First-principles data

| Compound | Case | Method | Remark | Result |
|---|---|---|---|---|
| Si_Ta antisite 1.2 Å below the Si-terminated TaSi2(10-12) surface | silicon relaxes away from the ideal site | BEEF-vdW on rescaled rev-vdW-DF2 geometries | the same calculation in rev-vdW-DF2 missed its lab check on pure metals | substitutional energy of Si at the Ta site (μ_Si and μ_Ta from the pure solids) 2.36 eV; impurity segregation energy, E(this site) − E(same site type 4.2 Å deep) -1.69 eV |
| Ti on W's site in amorphous W36Si14N50 | mean over sites | RPBE on r2SCAN geometries | not checked against measurements; a learned potential made the glass | site-substitution energy against elemental bulk Ti and W -2.28 eV |
| one iridium atom incorporated on the titanium sublattice of C54-type TiSi2 at 1.8 Å below the silicon-terminated (111) face | indices refer to a cell with a < b < c | r2SCAN+rVV10 on rescaled rev-vdW-DF2 geometries | the same calculation in rev-vdW-DF2 missed its lab check on pure metals; the clean surface is partly reconstructed | substitutional energy of Ir at the Ti site (μ_Ir and μ_Ti from the pure solids) 0.90 eV; impurity segregation energy, E(this site) − E(same site type 4.7 Å deep) -0.12 eV |
| single carbon solute atom on a substitutional site 2.2 Å below the (110) surface of tantalum | carbon relaxes away from the ideal site | RPBE on rescaled rev-vdW-DF2 geometries | the same calculation in rev-vdW-DF2 missed its lab check on pure metals; metastable, as a structure with a displaced host atom lies over 1 eV lower | E_sub (C from CH4(g) − 2 H2(g), Ta to Ta(s)) 3.00 eV; impurity segregation energy, E(this site) − E(same site type 4.6 Å deep) -0.19 eV |
| Zr-substituted tetragonal MoSi2(112) (Si-terminated, one Si → Zr, site depth 4.4 Å) | - | rev-vdW-DF2 | this method missed its lab check on pure metals | substitutional energy of Zr at the Si site (μ_Zr and μ_Si from the pure solids) 1.22 eV |
| P in place of one Rh atom 3.3 Å below the Si-terminated MnP-type RhSi(011) surface | axes b < a < c | RPBE on rescaled rev-vdW-DF2 geometries | the same calculation in rev-vdW-DF2 missed its lab check on pure metals; a whole plane shifted sideways, so it may depend on the slab's size | ΔE_sub (P from PH3(g) − 3/2 H2(g), Rh to Rh(s)) 2.94 eV |
| single Ag-for-Nb substitution 0.7 Å under the terminating Si plane of NbSi2(10-12) | - | r2SCAN+rVV10 on rescaled rev-vdW-DF2 geometries | the same calculation in rev-vdW-DF2 missed its lab check on pure metals; a host atom moved far off its site | substitutional energy of Ag at the Nb site (μ_Ag and μ_Nb from the pure solids) 2.08 eV; impurity segregation energy, E(this site) − E(same site type 4.1 Å deep) -1.80 eV |
| Si-terminated CoSi2(111) surface with one Si atom at 1.5 Å depth replaced by Sc | - | rev-vdW-DF2 | this method missed its lab check on pure metals; the thin clean slab is slightly more stable with its upper planes slid | substitutional energy of Sc at the Si site (μ_Sc and μ_Si from the pure solids) 0.20 eV; impurity segregation energy, E(this site) − E(same site type 6.1 Å deep) -0.08 eV |
| single germanium solute atom on a substitutional site 0.3 Å below the (10-11) surface of ruthenium | - | BEEF-vdW on rescaled rev-vdW-DF2 geometries | the same calculation in rev-vdW-DF2 missed its lab check on pure metals | substitutional energy of Ge at the Ru site (μ_Ge and μ_Ru from the pure solids) -1.34 eV; impurity segregation energy, E(this site) − E(same site type 4.4 Å deep) -1.54 eV |
| substitutional W atom in the top layer of Pd(100) | - | rev-vdW-DF2 | this method missed its lab check on pure metals | substitutional energy of W at the Pd site (μ_W and μ_Pd from the pure solids) -0.37 eV; impurity segregation energy, E(this site) − E(same site type 3.9 Å deep) 1.13 eV |
| silicon substituting for a single nickel atom 4.4 Å beneath the nickel-terminated (100) surface of delta-Ni2Si | c > a > b cell setting | rev-vdW-DF2 | this method missed its lab check on pure metals; the clean slab may be magnetic | reaction energy for substituting Si for Ni, consuming solid Si and forming ferromagnetic solid Ni 1.50 eV |
| C_Ru in RuSi(110) (CsCl type, Ru/Si termination, depth 0.2 Å) | carbon relaxes away from the ideal site | rev-vdW-DF2 | this method missed its lab check on pure metals | E_sub (C from CH4(g) − 2 H2(g), Ru to Ru(s)) 3.50 eV; impurity segregation energy, E(this site) − E(same site type 4.2 Å deep) -1.41 eV |
| single gallium solute atom on a substitutional site 3.0 Å below the (100) surface of molybdenum | - | BEEF-vdW on rescaled rev-vdW-DF2 geometries | the same calculation in rev-vdW-DF2 missed its lab check on pure metals | ΔE_sub (Ga from GaH3(g) − 3/2 H2(g), Mo to Mo(s)) -1.53 eV |
| single manganese solute atom on a substitutional site 2.2 Å below the (111) surface of iridium | - | rev-vdW-DF2 | this method missed its lab check on pure metals | substitution energy E_sub (references: gas-phase Mn atom, bulk solid Ir) -4.83 eV; impurity segregation energy, E(this site) − E(same site type 4.4 Å deep) -0.32 eV |
| P_Al in CoAl(110) (Al/Co-terminated, site depth 4.1 Å) | - | BEEF-vdW on rescaled rev-vdW-DF2 geometries | the same calculation in rev-vdW-DF2 missed its lab check on pure metals | ΔE_sub (P from PH3(g) − 3/2 H2(g), Al to Al(s)) 0.44 eV |
| one Ge atom filling a single Si vacancy 2.5 Å beneath the Ni/Si-terminated (111) facet of NiSi | c > a > b cell setting | r2SCAN+rVV10 on rescaled rev-vdW-DF2 geometries | the same calculation in rev-vdW-DF2 missed its lab check on pure metals | substitutional energy of Ge at the Si site (μ_Ge and μ_Si from the pure solids) 0.51 eV; impurity segregation energy, E(this site) − E(same site type 4.9 Å deep) 0.05 eV |